We ran DFT (PBEsol) on rhombohedral Mo3S4 (#148) (+3% shear strain between [11-20] and [0001]) and found that its strain energy per atom is 2.061 meV per atom and its shearing stress is 1.190 GPa.
When orthorhombic Ti2Co3NiAl10 (#38) (-1.6% uniaxial strain along [010]) is calculated with MACE-MPA-0 (machine-learned potential), the strain energy per atom is 2.362 meV per atom and the uniaxial stress (tension positive) is -3.511 GPa.
When Pb2CdSnS4 (P4mm) (+1% biaxial strain in the (001) plane) is calculated with r2SCAN meta-GGA, the strain energy per atom is 1.846 meV per atom and the direction-averaged in-plane stress σip (positive for tension) is 1.282 GPa.
We ran SevenNet-0 (machine-learned potential) on monoclinic SnBi4S7 (#8) (-4.5% uniaxial strain along [100]) and found that its strain energy per atom is 4.198 meV per atom and its uniaxial stress (tension positive) is -1.078 GPa.
We ran PET-MAD-S 1.6+D3(BJ) (machine-learned potential) on monoclinic C6H4Br2O2S (#7) (+2% biaxial strain in the (001) plane, other dimensions held) and found that its strain energy per atom is 0.657 meV per atom and its direction-averaged in-plane stress σip (positive for tension) is 0.359 GPa.
When MoWCo4Ni2 (Cmmm) (+2.4% biaxial strain in the (010) plane) is calculated with MACE-MPA-0 (machine-learned potential), the strain energy per atom is 15.68 meV per atom and the direction-averaged in-plane stress σip (positive for tension) is 7.902 GPa.
We ran GFN1-xTB (tight binding) on NiAs-type AlP (#194) (-0.75% biaxial strain in the (11-20) plane) and found that its strain energy per atom is 0.790 meV per atom and its direction-averaged in-plane stress σip (positive for tension) is -0.993 GPa.
When triclinic Pb4Cu4TeSSe4 (#2) (+2.4% biaxial strain in the (100) plane, other dimensions held) is calculated with vdW-DF3-opt2, the strain energy per atom is 6.736 meV per atom and the direction-averaged in-plane stress σip (positive for tension) is 2.193 GPa.
We ran PET-OMat-S (machine-learned potential) on cubic UCo4Sn (#216) (+1% uniaxial strain along [111]) and found that its strain energy per atom is 0.655 meV per atom and its uniaxial stress (tension positive) is 1.547 GPa.
We ran DFT (PBEsol) on orthorhombic Ga2BPAs2 (#44) (+3% biaxial strain in the (001) plane, other dimensions held) and found that its strain energy per atom is 18.94 meV per atom and its direction-averaged in-plane stress σip (positive for tension) is 5.440 GPa.
We ran DFT (PBEsol) on cubic PdSe2 (#205) (+2% uniaxial strain along [010]) and found that its strain energy per atom is 0.637 meV per atom and its uniaxial stress (tension positive) is 0.825 GPa.
When rhombohedral Pb2CdSn2S5 (#166) (-0.5% biaxial strain in the (0001) plane) is calculated with DFT (PBEsol), the strain energy per atom is 0.466 meV per atom and the direction-averaged in-plane stress σip (positive for tension) is -0.453 GPa.
We ran r2SCAN meta-GGA on Hg2Zn2S3Te (R3m) (-1% biaxial strain in the (11-20) plane) and found that its strain energy per atom is 1.362 meV per atom and its direction-averaged in-plane stress σip (positive for tension) is -0.898 GPa.
We ran r2SCAN meta-GGA on η-AuSn4 (#68) (+1.5% shear strain between [010] and [001]) (remark: doubtful) and found that its strain energy per atom is 0.207 meV per atom.
When tetragonal MnFe2Ni (#123) (-1.6% biaxial strain in the (001) plane) is calculated with r2SCAN meta-GGA (remark: doubtful), the strain energy per atom is 3.224 meV per atom and the direction-averaged in-plane stress σip (positive for tension) is -2.759 GPa.
We ran r2SCAN+D3(BJ)-ATM on C16H4Cl4N4 (P-1) (+1% biaxial strain in the (010) plane) and found that its strain energy per atom is 0.072 meV per atom and its direction-averaged in-plane stress σip (positive for tension) is 0.094 GPa.